Simulation summary

r²SCAN predicts that orthorhombic Sr2ScGaO5 has a Sc quadrupolar coupling constant C_Q (absolute value) of 33.8 MHz, a highest Sc NQR frequency of 7.17 MHz, an electric field gradient V_zz at Ga of -8.24 ×10²¹ V/m², an EFG asymmetry parameter η at the Ga site of 0.18, a Ga quadrupolar coupling constant C_Q (absolute value) of 34.1 MHz and a highest Ga NQR frequency of 17.1 MHz.
HSE predicts that Mg1 Rb2 Te4 U1 (No. 10) has a calculated direct gap E_g^dir of 1.95 eV.
HSE predicts that Ca1 F8 Hg1 Na2 (No. 10) has a max abs(m) in Hg atomic spheres of 0.52 μ_B and a max abs(m) in F atomic spheres of 0.25 μ_B.
r²SCAN predicts that Sc12Ni6Au (Im-3) has a ⟨q_Bader⟩(Sc) of 1.28 e, a ⟨q_Bader⟩(Ni) of -1.87 e and a ⟨q_Bader⟩(Au) of -3.15 e.
r²SCAN predicts that C6 Co1 N6 Na1 Rb2 (No. 14) has a splitting of the top two valence bands of 0.00 eV.
r²SCAN gives Ag2 Ca3 In9 (No. 71) a ⟨q_Bader⟩(Ca) of 1.38 e, a ⟨q_Bader⟩(Ag) of -0.46 e and a ⟨q_Bader⟩(In) of -0.36 e.
r²SCAN with spin–orbit coupling gives Cs2PbAt2Cl2 (I4/mmm) a spin splitting of the valence band of 0.00 meV, a valence-band spin-splitting constant of 0.00 eV Å, a conduction-band spin splitting Δ_c of 0.00 meV and a spin-splitting parameter α of the conduction band of 0.00 eV Å.
r²SCAN+rVV10 gives Hf1 Se4 Zr1 (No. 12) a B/G of 1.89, a longitudinal speed of sound of 3.01 km s⁻¹, a S-wave velocity V_S of 1.68 km s⁻¹, a mean sound velocity v_m of 1.87 km s⁻¹, a T_D of 188 K and a glass limit of κ_lat of 0.40 W/(m K).
r²SCAN predicts that Cu1 Mg14 Ti1 (No. 187) has a magnetic moment of 0.00 Bohr magnetons per atom.
r²SCAN+rVV10 predicts that Hf1 Rb2 S6 Y2 (No. 12) has an electron density-of-states effective mass of 0.93 m₀, an electron effective density of states (Nc) at 300 K of 2.3e+19 cm⁻³, a gap to the next-higher conduction band of 0.35 eV, an effective mass of a hole (m*_h) of 0.87 m₀, a hole DOS effective mass of 1.9 m₀ and a 300 K effective density of valence-band states N_V of 6.5e+19 cm⁻³.
r²SCAN+rVV10 predicts that Cl4 F2 K2 Sn1 (No. 12) has a splitting of the top two valence bands of 0.34 eV.
r²SCAN gives At2 O7 Ti1 (No. 63) a 3d-projected electron count per Ti site in the occupied bands of 1.9, a titanium 3d band centre (filled states only, valence band top at zero) of -3.49 eV, a 6p-projected electron count per At site in the occupied bands of 1.9, an astatine 6p band centre (filled states only, valence band top at zero) of -5.35 eV, a 2p-projected electron count per O site in the occupied bands of 4.9 and an oxygen 2p band centre (filled states only, valence band top at zero) of -2.48 eV.